DFT results

PET-OMat-S (machine-learned potential) predicts that Ag3NbS3Se (R3m) has a bulk modulus B of 24 GPa.

SevenNet-0 (machine-learned potential) gives ScCuS2 (R-3m) a bulk modulus B of 62 GPa.

DFT (PBEsol) predicts that Cs2CdZnF6 (Fm-3m) has a bulk modulus B of 71 GPa.

DFT (PBEsol) predicts that Rh3PtAl4 (Pmmm) has a bulk modulus B of 210 GPa.

MACE-MPA-0 (machine-learned potential) gives Nb2Fe3Co (P63/mmc) a bulk modulus B of 167 GPa.

MACE-MPA-0 (machine-learned potential) predicts that Sc3Sb2Te (C2/c) has a bulk modulus B of 63 GPa.

MACE-MPA-0 (machine-learned potential) gives Sn3Ge7Si6 (R3m) a bulk modulus B of 69 GPa.

DFT (PBEsol) predicts that Ta4Al23 (P63/mmc) has a bulk modulus B of 104 GPa.

EAM (force field) gives Ta2W3Co4 (P-3m1) a bulk modulus B of 200 GPa.

DFT (PBEsol) gives calcium scandate (Fd-3m) a bulk modulus B of 144 GPa.

DFT (PBEsol) predicts that Ag2FeCuSb2O8 (P-4) has a bulk modulus B of 51 GPa.

DFT (r2SCAN) gives KBiSTe (R3m) a bulk modulus B of 34 GPa.